Computed values

At the PBE level, a 2D form of Hf2SSe2Te (remark: doubtful) shows an E_vac − E_CBM of 5.07 eV.